Relaxed structures from a DFT study of Ga on Si's site near the interface of SiO2 on the polar faces of Al0.25Ga0.75N

They can include metastable forms and reference structures, such as a clean host or a free molecule. Learned potentials proposed many of the starting structures, and made any amorphous part.

A periodic cell (Al20Ga60H6N75O73Si32, charge +1), relaxed in r2SCAN:
266
Lattice="11.4786 0 0 -0.4415 11.4701 0 0.8757 -0.6175 24.9292" pbc="T T T"
N 8.614 7.181 0.491
N 4.663 11.023 0.609
N 9.44 4.102 0.67
N 6.266 4.937 0.741
N 0.211 6.423 0.721
N 7.271 1.886 0.839
N 1.085 3.346 0.827
N 3.288 5.743 0.812
N 5.494 7.902 0.754
N 1.934 0.33 0.862
N 10.445 1.066 0.918
N 10.846 9.532 0.885
N 7.827 10.273 0.87
N 4.186 2.676 0.967
Ga 8.089 5.387 1.236
N 2.404 8.775 1.229
Ga 6.832 0.063 1.334
Ga 3.804 0.818 1.321
Ga 11.189 4.656 1.325
Ga 10.362 7.687 1.29
Ga 7.268 8.462 1.337
Ga 4.248 9.27 1.318
Al 0.659 1.603 1.444
Ga 9.075 2.338 1.39
Ga 2.833 3.943 1.439
Al 5.051 6.191 1.421
Al 1.088 10.057 1.432
Al 9.534 10.802 1.446
Ga 5.972 3.183 1.458
Ga 1.903 6.947 1.501
N 8.085 5.426 3.235
N 6.824 0.071 3.301
N 3.772 0.835 3.305
N 0.68 1.619 3.315
N 9.029 2.367 3.338
N 11.212 4.659 3.283
N 5.042 6.192 3.327
N 10.328 7.694 3.263
N 7.218 8.453 3.295
N 1.127 9.982 3.34
N 9.49 10.763 3.325
N 5.967 3.191 3.389
N 2.852 3.971 3.375
N 1.987 6.949 3.444
N 4.185 9.211 3.358
Ga 2.005 0.341 3.933
Ga 10.376 1.094 3.937
Ga 4.183 2.64 3.946
Ga 9.433 4.173 3.922
Al 6.371 4.951 3.93
Ga 8.561 7.189 3.922
Al 5.494 7.948 3.925
Al 2.432 8.734 3.946
Ga 10.796 9.472 3.93
Ga 7.701 10.253 3.931
Ga 7.26 1.856 3.961
Ga 1.073 3.411 3.958
Al 3.317 5.699 3.982
Ga 0.172 6.429 3.96
Ga 4.634 11.025 3.958
N 6.373 4.949 5.829
N 5.465 7.998 5.829
N 1.979 0.328 5.87
N 10.363 1.091 5.875
N 7.234 1.82 5.904
N 4.16 2.63 5.893
N 1.032 3.422 5.893
N 9.483 4.189 5.876
N 3.282 5.722 5.872
N 0.211 6.42 5.915
N 8.567 7.22 5.876
N 2.446 8.718 5.871
N 10.81 9.49 5.866
N 7.665 10.291 5.894
N 4.643 10.997 5.92
Al 6.813 0.074 6.504
Ga 3.747 0.83 6.507
Ga 0.649 1.609 6.504
Ga 9.021 2.376 6.467
Ga 5.943 3.166 6.501
Ga 2.819 3.926 6.484
Al 11.216 4.663 6.488
Ga 8.123 5.435 6.536
Ga 5.062 6.217 6.539
Al 1.967 6.955 6.456
Ga 10.336 7.719 6.505
Ga 7.225 8.488 6.526
Al 4.188 9.235 6.481
Ga 1.097 10.013 6.494
Ga 9.467 10.768 6.479
N 6.799 0.093 8.399
N 0.682 1.563 8.447
N 9.013 2.368 8.389
N 2.84 3.897 8.418
N 11.215 4.645 8.37
N 1.961 6.938 8.356
N 10.313 7.756 8.448
N 4.219 9.217 8.391
N 9.476 10.753 8.414
N 3.707 0.872 8.459
N 5.9 3.212 8.458
N 8.071 5.425 8.491
N 5.098 6.228 8.527
N 7.174 8.465 8.49
N 1.1 10.082 8.454
Ga 2.417 8.743 8.933
Ga 10.341 1.088 9.004
Ga 7.244 1.895 9.038
Al 4.152 2.662 8.959
Ga 9.448 4.145 9.046
Ga 0.152 6.442 8.969
Ga 7.696 10.267 9.027
Ga 4.597 11.028 9.046
Al 1.99 0.356 9.081
Ga 1.063 3.374 9.071
Ga 3.31 5.666 9.053
Ga 8.549 7.22 9.127
Ga 10.814 9.525 9.112
Al 6.353 4.935 9.158
Al 5.458 7.992 9.174
N 4.108 2.72 10.794
N 10.326 1.108 10.906
N 0.18 6.478 10.895
N 2.392 8.671 10.857
N 7.726 10.279 10.941
N 2.017 0.381 11.028
N 7.282 1.906 10.986
N 1.012 3.299 11.021
N 9.458 4.092 10.957
N 3.232 5.708 11.039
N 4.556 11.014 11.03
N 6.334 4.925 11.121
N 8.567 7.23 11.069
N 10.858 9.569 11.114
Al 1.905 6.944 11.197
N 5.372 8.068 11.16
Ga 6.818 0.103 11.524
Ga 3.831 0.993 11.529
Al 0.574 1.522 11.599
Al 9.043 2.356 11.582
Ga 5.849 3.073 11.591
Ga 11.219 4.665 11.559
Ga 1.217 10.036 11.612
Ga 9.459 10.822 11.581
Ga 2.778 3.885 11.663
Ga 8.177 5.394 11.68
Ga 7.243 8.527 11.7
Al 3.969 9.323 11.659
Ga 4.995 6.214 11.835
Ga 10.359 7.728 11.76
O 5.098 1.98 13.028
O 2.654 9.729 13.083
O 11.719 0.933 13.212
H 2.809 3.785 13.188
O 6.939 -0.088 13.291
O 9.32 2.127 13.275
O 11.374 5.169 13.29
H 10.543 7.854 13.284
O 8.678 5.24 13.4
O 7.553 8.894 13.464
O 4.96 6.106 13.665
O 9.083 11.031 13.761
Si 10.3 1.074 13.992
Si 7.497 10.39 14.045
Si 10.066 5.252 14.219
Si 5.207 2.303 14.634
O 3.24 7.737 14.723
Si 2.935 9.313 14.679
O 6.359 3.461 14.777
O 4.301 10.126 14.898
Si 4.115 6.389 15.013
O 3.713 2.716 15.1
O 10.148 4.02 15.249
O 10.042 6.581 15.183
O 2.982 5.237 15.252
O 5.653 1.061 15.544
O 10.623 1.469 15.523
O 6.868 10.437 15.543
O 1.148 3.248 15.684
O 1.714 9.623 15.691
Si 2.686 3.744 15.811
Si 5.343 10.953 15.816
O 7.708 5.597 15.903
Si 11.065 2.968 16.03
Si 7.097 4.081 16.094
Si 8.879 6.692 16.293
O 5.006 6.575 16.394
O 8.496 8.272 16.498
O 10.692 9.77 16.503
O 8.127 3.02 16.753
Si 0.733 9.426 16.987
O 5.908 4.262 17.185
Si 9.298 9.449 17.293
O 4.84 10.656 17.309
O 3.019 3.734 17.373
O 10.627 3.094 17.593
O 0.73 7.894 17.582
O 8.419 10.779 17.612
Si 5.543 5.746 17.723
O 9.412 6.221 17.75
Si 9.07 2.986 18.089
O 1.208 10.496 18.131
O 6.873 6.267 18.558
Si 3.025 4.619 18.704
O 1.71 5.574 18.727
Si 5.274 -0.255 18.818
O 4.327 5.592 18.775
O 9.761 8.963 18.775
O 8.921 1.606 18.894
Si 8.407 5.792 18.948
Si 1.238 7.111 18.928
Si 8.353 0.108 18.952
O 4.346 1.068 18.983
O 6.773 0.19 19.134
O 8.57 4.181 19.076
O 2.557 7.974 19.296
Si 1.485 -0.391 19.652
O 4.353 9.948 19.716
O 1.942 1.141 19.85
O 3.124 3.479 19.842
Si 3.379 1.888 20.013
O 11.596 7.033 20.127
Si 9.795 9.872 20.127
O 10.992 10.947 20.112
O 8.456 10.752 20.241
O 8.946 6.481 20.309
Si 3.114 9.101 20.294
O 1.933 10.153 20.646
Si 10.236 7.187 20.997
O 9.963 8.761 21.269
O 4.071 1.803 21.464
O 3.457 8.287 21.639
O 6.013 0.101 22.168
O 10.282 6.581 22.544
Si 5.131 1.364 22.584
O 5.784 8.642 22.937
O 1.352 7.329 23.074
Si 2.766 8.084 23.061
O 1.645 0.347 23.33
O 5.924 2.609 23.267
O 8.755 3.682 23.334
O 11.428 4.296 23.284
O 7.753 6.004 23.321
O 10.487 1.808 23.351
O 2.748 4.708 23.381
O 5.465 5.367 23.356
Ga 5.994 10.344 23.429
O 8.55 8.272 23.563
O 7.752 10.84 23.609
Ga 7.017 4.12 23.675
Ga 1.127 5.594 23.651
Si 9.137 6.762 23.671
Ga 6.301 7.144 23.694
O 10.344 10.183 23.652
O 4.179 0.646 23.766
Si 10.246 3.33 23.77
O 2.676 9.56 23.773
Ga 11.41 0.4 23.867
Si 2.903 -0.304 24.027
Si 3.992 5.45 24.014
O 3.754 7.106 23.972
Si 8.85 9.786 24.032
H 8.148 1.258 24.743
H 2.013 2.76 24.732
H 11.695 8.971 24.789
H 5.143 2.152 24.879

A periodic cell (Al20Ga60H6N75O73Si32, net moment 1 μB), relaxed in r2SCAN:
266
Lattice="11.4786 0 0 -0.4415 11.4701 0 0.8757 -0.6175 24.9292" pbc="T T T"
N 8.615 7.186 0.495
N 4.661 11.023 0.606
N 9.442 4.106 0.669
N 6.269 4.938 0.745
N 0.212 6.426 0.719
N 7.271 1.889 0.844
N 1.085 3.346 0.83
N 3.293 5.74 0.802
N 5.493 7.903 0.751
N 1.932 0.324 0.858
N 10.444 1.07 0.921
N 10.843 9.539 0.889
N 7.825 10.279 0.874
N 4.186 2.673 0.971
Ga 8.09 5.393 1.24
N 2.395 8.78 1.187
Ga 6.824 0.066 1.339
Ga 3.801 0.813 1.33
Ga 11.191 4.661 1.328
Ga 10.365 7.692 1.294
Ga 7.261 8.467 1.339
Ga 4.244 9.271 1.336
Al 0.663 1.601 1.447
Ga 9.075 2.343 1.394
Ga 2.835 3.946 1.44
Al 5.051 6.197 1.421
Ga 5.97 3.185 1.464
Ga 1.91 6.953 1.49
Al 1.085 10.055 1.456
Al 9.531 10.806 1.453
N 8.084 5.433 3.238
N 6.821 0.079 3.304
N 3.768 0.838 3.309
N 0.679 1.626 3.317
N 9.027 2.376 3.341
N 11.212 4.668 3.284
N 5.041 6.2 3.328
N 10.329 7.703 3.265
N 7.216 8.46 3.297
N 1.12 9.992 3.345
N 9.487 10.771 3.329
N 5.965 3.197 3.394
N 2.851 3.978 3.377
N 1.991 6.959 3.431
N 4.188 9.218 3.351
Ga 1.999 0.338 3.942
Ga 10.375 1.102 3.94
Ga 4.179 2.641 3.949
Ga 9.434 4.183 3.925
Al 6.367 4.96 3.932
Ga 8.561 7.2 3.924
Al 5.485 7.964 3.929
Ga 10.804 9.485 3.938
Ga 7.699 10.261 3.934
Ga 7.257 1.861 3.965
Ga 1.072 3.416 3.959
Al 3.313 5.711 3.982
Ga 0.179 6.441 3.959
Al 2.433 8.747 3.95
Ga 4.629 11.02 3.963
N 6.372 4.957 5.832
N 5.464 8.004 5.834
N 1.978 0.342 5.875
N 10.361 1.1 5.878
N 7.232 1.828 5.909
N 4.159 2.639 5.897
N 1.03 3.432 5.895
N 9.481 4.197 5.879
N 3.281 5.731 5.872
N 0.21 6.429 5.915
N 8.564 7.227 5.878
N 2.444 8.727 5.874
N 10.803 9.498 5.872
N 7.66 10.299 5.897
N 4.641 11.006 5.927
Al 6.807 0.081 6.508
Ga 3.743 0.837 6.512
Ga 0.649 1.617 6.508
Ga 9.019 2.385 6.47
Ga 5.94 3.175 6.505
Ga 2.818 3.936 6.487
Al 11.215 4.674 6.49
Ga 8.121 5.444 6.54
Ga 5.06 6.226 6.541
Al 1.965 6.964 6.457
Ga 10.334 7.728 6.508
Ga 7.221 8.494 6.529
Al 4.187 9.244 6.482
Ga 1.093 10.024 6.491
Ga 9.463 10.775 6.482
N 6.797 0.102 8.404
N 0.677 1.573 8.45
N 9.01 2.378 8.392
N 2.837 3.905 8.421
N 11.212 4.651 8.372
N 1.96 6.945 8.358
N 10.309 7.762 8.449
N 4.217 9.225 8.394
N 9.472 10.764 8.416
N 3.703 0.881 8.465
N 5.897 3.221 8.463
N 8.068 5.432 8.496
N 5.097 6.235 8.531
N 7.172 8.473 8.493
N 1.097 10.09 8.453
Ga 2.414 8.751 8.927
Ga 10.338 1.098 9.005
Ga 7.241 1.904 9.041
Al 4.148 2.669 8.965
Ga 0.147 6.449 8.971
Ga 7.693 10.275 9.027
Ga 4.594 11.036 9.043
Al 1.985 0.363 9.076
Ga 1.06 3.382 9.078
Ga 9.446 4.155 9.052
Ga 3.309 5.672 9.056
Ga 8.548 7.229 9.135
Ga 10.81 9.531 9.106
Al 6.352 4.943 9.163
Al 5.457 8 9.174
N 4.108 2.727 10.799
N 10.323 1.118 10.909
N 0.179 6.481 10.896
N 2.389 8.678 10.853
N 7.721 10.287 10.943
N 2.01 0.385 11.027
N 7.281 1.914 10.989
N 1.014 3.305 11.025
N 9.456 4.1 10.963
N 3.231 5.716 11.042
N 4.554 11.02 11.033
N 6.333 4.934 11.129
N 8.565 7.236 11.073
N 10.854 9.574 11.105
Al 1.903 6.949 11.189
N 5.37 8.075 11.162
Ga 6.816 0.111 11.526
Ga 3.822 0.997 11.51
Al 0.571 1.532 11.6
Al 9.041 2.366 11.585
Ga 5.846 3.083 11.593
Ga 11.219 4.672 11.562
Ga 1.208 10.038 11.597
Ga 9.46 10.827 11.562
Ga 2.776 3.89 11.68
Ga 8.18 5.405 11.688
Ga 7.244 8.532 11.7
Al 3.966 9.327 11.656
Ga 4.992 6.221 11.836
Ga 10.359 7.735 11.772
O 5.11 2.004 13.041
O 2.657 9.719 13.085
O 11.717 0.946 13.216
H 2.828 3.803 13.199
O 6.938 -0.08 13.295
O 9.314 2.131 13.279
O 11.377 5.171 13.297
H 10.561 7.863 13.285
O 8.677 5.26 13.411
O 7.548 8.901 13.468
O 4.957 6.13 13.672
O 9.082 11.038 13.776
Si 10.298 1.08 13.994
Si 7.499 10.397 14.044
Si 10.067 5.266 14.22
Si 5.218 2.323 14.642
Si 2.936 9.329 14.683
O 6.364 3.486 14.792
O 3.253 7.758 14.767
O 4.289 10.163 14.902
Si 4.123 6.403 15.026
O 3.727 2.726 15.125
O 10.051 6.586 15.199
O 10.149 4.029 15.251
O 2.991 5.253 15.272
O 10.626 1.479 15.525
O 6.866 10.441 15.544
O 5.676 1.084 15.552
O 1.154 3.258 15.686
O 1.707 9.642 15.689
Si 2.692 3.756 15.818
Si 5.348 10.973 15.815
O 7.713 5.611 15.926
Si 11.069 2.979 16.026
Si 7.104 4.095 16.109
Si 8.89 6.703 16.302
O 5.022 6.581 16.407
O 8.498 8.283 16.507
O 10.687 9.79 16.505
O 8.134 3.03 16.764
Si 0.728 9.444 16.984
O 5.918 4.268 17.207
Si 9.295 9.464 17.296
O 4.849 10.676 17.309
O 3.012 3.745 17.384
O 10.637 3.104 17.595
O 0.721 7.911 17.579
O 8.414 10.793 17.616
Si 5.552 5.754 17.737
O 9.42 6.239 17.763
Si 9.082 2.999 18.095
O 1.203 10.515 18.127
O 6.878 6.275 18.576
Si 3.025 4.634 18.713
O 1.712 5.594 18.732
Si 5.276 -0.232 18.816
O 4.329 5.603 18.784
O 9.762 8.982 18.778
O 8.933 1.619 18.9
Si 1.237 7.132 18.925
Si 8.354 0.124 18.956
O 4.347 1.09 18.977
Si 8.416 5.805 18.96
O 6.775 0.216 19.137
O 8.585 4.194 19.084
O 2.559 8 19.271
Si 1.486 -0.376 19.651
O 4.352 9.97 19.709
O 1.947 1.155 19.851
O 3.122 3.495 19.852
Si 3.384 1.903 20.018
O 11.601 7.056 20.128
Si 9.798 9.889 20.131
O 10.992 10.967 20.11
O 8.456 10.766 20.244
O 8.956 6.496 20.318
Si 3.117 9.114 20.284
O 1.933 10.163 20.639
Si 10.244 7.204 21.009
O 9.97 8.779 21.271
O 4.085 1.811 21.462
O 3.462 8.284 21.612
O 5.996 0.081 22.172
Si 5.134 1.355 22.591
O 10.286 6.6 22.55
O 5.801 8.637 22.921
Si 2.791 8.074 23.045
O 1.37 7.325 23.061
O 1.644 0.321 23.323
O 10.513 1.821 23.344
O 5.939 2.592 23.271
O 8.755 3.671 23.331
O 11.418 4.317 23.278
O 5.477 5.337 23.348
O 7.757 6.008 23.325
O 2.747 4.685 23.385
Ga 5.987 10.33 23.444
O 8.557 8.281 23.567
O 7.746 10.847 23.611
Ga 7.02 4.116 23.681
Ga 1.137 5.596 23.657
Si 9.136 6.771 23.678
Ga 6.288 7.141 23.696
O 2.706 9.556 23.744
O 10.337 10.193 23.65
O 4.167 0.658 23.767
Si 10.249 3.337 23.771
Ga 11.415 0.404 23.875
O 3.776 7.076 23.918
Si 2.907 -0.317 24.025
Si 4 5.432 23.999
Si 8.845 9.796 24.037
H 8.144 1.26 24.748
H 2.016 2.764 24.735
H 11.695 8.981 24.793
H 5.144 2.147 24.884

A periodic cell (Al20Ga60H6N75O73Si32, net moment 1 μB), relaxed in r2SCAN:
266
Lattice="11.4786 0 0 -0.4415 11.4701 0 0.8757 -0.6175 24.9292" pbc="T T T"
N 8.552 7.181 0.506
N 5.454 7.974 0.615
N 2.341 8.766 0.594
N 9.429 4.124 0.651
N 6.272 4.917 0.715
N 3.321 5.754 0.702
N 0.179 6.42 0.714
N 7.245 1.894 0.814
N 1.067 3.382 0.829
N 10.772 9.545 0.842
N 7.801 10.355 0.829
N 1.946 0.422 0.865
N 10.439 1.099 0.904
N 4.151 2.69 0.915
N 4.599 11.03 0.996
Ga 8.07 5.395 1.235
Al 1.096 10.043 1.218
Ga 11.173 4.675 1.33
Al 5.061 6.225 1.317
Ga 1.922 7.011 1.334
Ga 10.331 7.697 1.253
Ga 7.215 8.513 1.276
Ga 4.101 9.18 1.291
Ga 6.841 0.101 1.368
Ga 3.722 0.897 1.417
Al 0.647 1.642 1.445
Ga 9.055 2.362 1.361
Ga 5.934 3.188 1.444
Ga 2.823 3.996 1.386
Al 9.522 10.838 1.433
N 8.064 5.443 3.227
N 5.033 6.228 3.25
N 10.303 7.716 3.229
N 7.184 8.487 3.245
N 1.118 9.989 3.196
N 6.804 0.094 3.317
N 0.652 1.643 3.313
N 8.997 2.392 3.315
N 2.836 4.004 3.335
N 11.19 4.677 3.28
N 1.982 6.997 3.304
N 4.131 9.21 3.29
N 9.465 10.789 3.305
N 3.736 0.874 3.357
N 5.933 3.209 3.374
Ga 1.951 0.315 3.896
Ga 10.347 1.12 3.92
Ga 1.061 3.433 3.937
Ga 9.412 4.197 3.911
Al 6.341 4.98 3.894
Al 3.293 5.749 3.906
Ga 0.176 6.465 3.893
Ga 8.536 7.221 3.883
Al 5.458 7.979 3.881
Al 2.386 8.76 3.897
Ga 10.812 9.5 3.862
Ga 7.688 10.267 3.92
Ga 4.597 11.019 3.936
Ga 7.232 1.887 3.959
Ga 4.15 2.68 3.955
N 1.949 0.338 5.841
N 6.343 4.971 5.802
N 3.256 5.753 5.815
N 8.538 7.242 5.845
N 5.439 8.02 5.793
N 2.414 8.737 5.828
N 10.789 9.51 5.817
N 10.334 1.111 5.86
N 7.207 1.841 5.899
N 4.135 2.657 5.895
N 1.014 3.443 5.874
N 9.457 4.207 5.865
N 0.197 6.442 5.865
N 7.639 10.307 5.879
N 4.617 11.008 5.9
Al 1.942 6.976 6.424
Al 6.783 0.088 6.488
Ga 3.714 0.843 6.481
Ga 0.629 1.624 6.476
Ga 8.996 2.395 6.457
Ga 5.918 3.191 6.493
Ga 2.796 3.961 6.463
Al 11.196 4.689 6.457
Ga 8.096 5.459 6.512
Ga 5.032 6.24 6.507
Ga 10.316 7.739 6.462
Ga 7.196 8.502 6.505
Al 4.158 9.25 6.455
Ga 1.067 10.028 6.466
Ga 9.448 10.779 6.452
N 11.192 4.659 8.345
N 1.94 6.952 8.329
N 6.773 0.106 8.388
N 3.682 0.883 8.442
N 0.658 1.576 8.423
N 8.986 2.382 8.379
N 2.818 3.915 8.4
N 10.287 7.765 8.414
N 4.192 9.227 8.372
N 1.075 10.091 8.431
N 9.449 10.764 8.394
N 5.878 3.226 8.451
N 8.046 5.44 8.473
N 5.074 6.241 8.506
N 7.147 8.478 8.474
Al 4.127 2.674 8.946
Ga 0.127 6.455 8.947
Ga 2.392 8.755 8.914
Ga 10.319 1.101 8.979
Ga 7.218 1.906 9.033
Ga 9.425 4.161 9.029
Ga 3.287 5.68 9.038
Ga 7.668 10.279 9.012
Ga 4.572 11.039 9.031
Al 1.964 0.365 9.053
Ga 1.04 3.386 9.05
Al 6.331 4.949 9.145
Ga 8.526 7.236 9.116
Ga 10.789 9.531 9.08
Al 5.434 8.003 9.158
N 4.09 2.724 10.784
N 2.367 8.68 10.846
N 10.303 1.115 10.885
N 9.436 4.098 10.944
N 0.158 6.479 10.877
N 7.696 10.286 10.937
N 1.992 0.381 11.008
N 7.259 1.91 10.986
N 0.997 3.299 11.001
N 3.21 5.716 11.027
N 4.535 11.017 11.03
N 6.318 4.931 11.114
N 8.54 7.239 11.063
N 10.832 9.569 11.085
Al 1.882 6.949 11.18
N 5.348 8.072 11.156
Ga 6.797 0.109 11.541
Ga 3.802 0.996 11.499
Ga 11.202 4.665 11.537
Ga 9.44 10.825 11.53
Al 0.55 1.526 11.579
Al 9.024 2.362 11.572
Ga 5.823 3.079 11.587
Ga 1.183 10.038 11.586
Ga 2.754 3.888 11.666
Ga 8.165 5.402 11.678
Ga 7.221 8.536 11.708
Al 3.944 9.324 11.656
Ga 4.974 6.212 11.824
Ga 10.338 7.732 11.754
O 5.071 1.995 13.044
O 2.629 9.703 13.103
O 11.696 0.91 13.188
H 2.809 3.797 13.187
O 6.934 -0.057 13.315
O 9.312 2.115 13.265
O 11.377 5.122 13.282
H 10.543 7.846 13.269
O 8.682 5.242 13.4
O 7.491 8.912 13.483
O 4.956 6.059 13.659
O 9.06 11.021 13.809
Si 10.285 1.054 13.983
Si 7.469 10.404 14.079
Si 10.072 5.22 14.21
Si 5.194 2.294 14.65
O 3.265 7.711 14.714
Si 2.964 9.287 14.687
O 6.372 3.43 14.792
O 4.339 10.095 14.863
Si 4.132 6.362 15.013
O 3.719 2.726 15.158
O 10.082 6.533 15.201
O 10.143 3.986 15.251
O 2.988 5.235 15.302
O 10.634 1.445 15.512
O 5.612 1.046 15.571
O 6.846 10.457 15.596
O 1.148 3.239 15.72
O 1.836 9.591 15.807
Si 5.302 10.939 15.849
Si 2.684 3.745 15.864
O 7.745 5.555 15.929
Si 11.062 2.939 16.033
Si 7.112 4.046 16.104
Si 8.93 6.639 16.313
O 5.047 6.559 16.384
O 8.575 8.233 16.521
O 10.855 9.617 16.612
O 8.122 2.966 16.77
Si 0.907 9.413 17.138
O 5.923 4.24 17.193
Si 9.419 9.363 17.33
O 4.686 10.626 17.311
O 2.979 3.747 17.436
O 10.615 3.029 17.603
O 8.596 10.739 17.617
Si 5.581 5.735 17.716
O 9.455 6.175 17.776
O 1.051 7.964 17.89
Si 9.062 2.935 18.104
O 1.294 10.583 18.212
O 6.915 6.249 18.546
Si 5.237 -0.351 18.85
Si 3.09 4.604 18.782
O 4.376 5.597 18.776
O 9.795 8.887 18.839
Si 8.385 0.028 18.905
O 8.88 1.551 18.917
O 1.793 5.564 18.931
O 6.806 -0.029 18.975
Si 8.433 5.754 18.966
O 4.402 1.012 19.125
O 8.578 4.138 19.088
Si 1.376 7.094 19.247
Si 1.515 -0.358 19.743
O 4.329 9.873 19.79
O 3.263 3.458 19.901
O 1.977 1.172 19.97
O 2.629 7.817 19.963
Si 3.446 1.872 20.142
O 10.987 10.933 20.126
Si 9.823 9.82 20.169
O 8.944 6.439 20.337
O 11.586 6.965 20.263
O 8.416 10.661 20.265
Si 3.166 9.158 20.686
O 1.925 10.203 20.768
Si 10.208 7.134 21.079
O 9.953 8.725 21.323
O 6.081 0.115 21.619
O 4.116 1.816 21.609
O 6.315 8.446 22.146
Ga 6.562 10.174 22.124
O 3.636 8.818 22.18
Si 5.279 1.174 22.532
O 10.236 6.536 22.613
O 5.47 4.75 23.158
O 1.64 7.25 23.221
O 6.235 2.195 23.334
O 8.819 3.852 23.279
O 11.496 4.257 23.251
O 7.617 6.062 23.337
O 1.731 0.678 23.419
O 10.395 1.824 23.357
O 2.763 4.613 23.378
O 4.259 6.897 23.529
Ga 6.198 7.276 23.502
O 7.639 10.745 23.469
O 4.394 0.269 23.638
Si 2.938 8.154 23.555
O 8.629 8.298 23.607
O 10.3 10.322 23.574
Ga 7.044 3.962 23.656
Ga 1.2 5.544 23.673
Si 9.041 6.737 23.699
Si 10.266 3.371 23.753
Si 4.134 5.25 23.841
Ga 11.456 0.495 23.861
O 2.155 9.656 23.881
Si 2.894 -0.232 24.024
Si 8.843 9.836 24.002
H 8.07 1.266 24.719
H 1.977 2.777 24.732
H 11.617 8.983 24.747
H 5.158 2.084 24.825
